NiPt intermetallic in R$\bar{3}$m, #166, in the ferromagnetic phase; DFT-PBEsol; atomic volume: 13.0 Å3/atom